Computed values

formula, space group, system, theory, remark, result
AlCl3 adsorbed on Al-terminated θ-CuAl2(001) precovered with 15.7 Al per nm², -, 1.46 nm² cell, rev-vdW-DF2, -, net Bader charge on the adsorbate -1.19 e; work function change on adsorption 0.39 eV; highest harmonic wavenumber of the adsorbate 506 cm-1
bulk Ge (Fd-3m) containing As_Ge defects at a site fraction of 1.85% (8.1×10²⁰ cm⁻³), -, "neutral dopants in a periodic supercell, undoped r2SCAN lattice parameters, without SOC, CBM taken at L", r2SCAN, the same calculation in HSE06 missed its lab check; the band edge that is followed isn't the host's outermost in this method, calculated change in the band gap on doping (between the host-like band edges) -0.055 eV
TaN, P-6m2, Ni_Ta defect, r2SCAN, -, Bader charge of Ni 0.36 e; magnetic moment of Ni 0.3 μB; relaxation volume -2.6 Å³; shortest Ni-N distance 2.15 Å; shortest Ni-Ta distance 2.60 Å
Σ3 (110) twist grain boundary in rock-salt TiC, -, -, LAK + Landauer transport, the same calculation in r2SCAN missed its lab check on pure metals' clean boundaries, specific resistance 29.8 fΩ m²; mean electron reflection probability 90.6 %; Landauer conductance per area 0.03042 ×10¹⁵ S/m²
gas-phase DEA pathway from YH2(NH2) to the fragment anion NH2⁻ and its neutral counterpart YH2, -, -, r2SCAN-D4//ωB97X-D3(BJ), not checked against measurements, thermochemical threshold energy at 0 K 3.65 eV
5-atom Rh cluster on a free-standing MoS2 monolayer with 1/16 of the top-layer S atoms removed, -, "lowest-lying isomer found, unreacted with the support", r2SCAN+rVV10, this method missed its lab check; each separated part has a vacancy of its own, binding energy per atom against isolated adatoms (positive if bound) -0.66 eV; energy to split into adsorbed clusters of 3 and 2 atoms -0.70 eV
"aqueous conversion of [TiO(C2H3O2)(OH)3(H2O)]²⁻ (distorted octahedral, singlet, ligand bound by 1 carboxyl O) to [Ti(C2H3O2)(OH)5]²⁻ (octahedral, singlet, ligand bound by 1 carboxyl O)", -, "balanced by liquid water; ligand, in any protonation state: acetate", r2SCAN-D4/SMD//B3LYP-D4 with no outer waters, not checked against measurements, standard Gibbs energy change at 25 °C 2.9 kJ/mol
atomic Cl adsorbed on Al/Ni-terminated NiAl(110) precovered with 8.5 Cl per nm², -, in-plane cell area 0.94 nm², rev-vdW-DF2, -, shortest bond from adsorbate Cl to surface Ni 2.29 Å; shortest bond from adsorbate Cl to surface Al 2.38 Å
gas-phase ion-pair formation e⁻ + IrMeCl2 → IrMeCl⁺ + Cl⁻ + e⁻, -, -, ωB97M-V//ωB97X-D3(BJ), not checked against measurements, thermochemical threshold energy at 0 K 8.61 eV
Cu, Fm-3m, "brittle cleavage along a (111) sheet of Bi solutes occupying Cu lattice sites, 4.52 Bi atoms/nm² (1 per 4 primitive surface cells), charge-neutral supercell, cleaved between atomic layers 2.06 Å apart", r2SCAN+rVV10 on r2SCAN geometries, not checked against measurements; the guests by themselves already part the crystal, relaxed work of separation (both faces together) 1.378 J/m²
"fluorinated monoclinic HfO2(-111), with 18.3 F per nm²", -, "surface F atom (bonded to Hf; 0.5 Å below the adsorbate-free surface's top heavy atom) beside intact adsorbed MoO2Cl2, coverage 0.76 per nm²", PBEsol ΔSCF on r2SCAN+rVV10 geometries, "its lab check passed, but had no case like this; the surface is metastable, as it has a lower form; a bond of the surface opens", "core-level F 1s binding energy (from the vacuum level of the adsorbate-free surface, calibrated to one measured line) 691.04 eV"
gas-phase dissociative ionization e⁻ + Fe(acac)2 → Fe(acac)⁺ + acac + 2 e⁻, -, acac: acetylacetonato, r2SCAN-D4//ωB97X-D3(BJ), not checked against measurements, thermochemical threshold energy at 0 K 11.10 eV
amorphous form of InGaZnO4, -, "In atom (bonded to 6 O at 2.10 to 2.38 Å), pristine structure from quench run 3", HSE06 on r2SCAN geometries, "such values missed their lab check, which had only other elements; a learned potential made the glass", quadrupole coupling C_Q of ¹¹⁵In -116 MHz
*CH2CHCHCHO + *O → *CH2CHCHCO + *OH on Rh(111), -, -, rev-vdW-DF2, -, C-H distance in the transition state (breaking bond) 1.45 Å; H-O distance in the transition state (forming bond) 1.36 Å; magnitude of the transition state's imaginary frequency (rigid slab) 1590 cm-1; net Bader charge on the adsorbate in the transition state -1.03 e; zero-point correction to the forward barrier -0.17 eV
β-Si3N4, -, "Si_i defect, total spin moment of 1 μB in the +3 charge state and 0 μB in the +2 charge state, with a metastable structure in the +2 charge state", HSE06, such energies were too low in their lab check, vertical emission energy if radiative (electron capture at charge +3) 4.23 eV; vertical photoionization energy (hole release from charge +3) 1.54 eV
added Cu atom in a-Al2SiO5, -, "in the 0 charge state, mean over the most stable site of each cell", r2SCAN, this method missed its lab check; a learned potential made the glass, distance from Cu to its nearest atom 1.95 Å